DFT results

Al₂CS (space group P3m1, no. 156), (112̄0) plane strained biaxially by -2.4% by DFT (PBE) -> me* 0.37 m_e
TiWO₅ (space group I4mm, no. 107) by r²SCAN+rVV10 (remark: doubtful) -> me* 0.41 m_e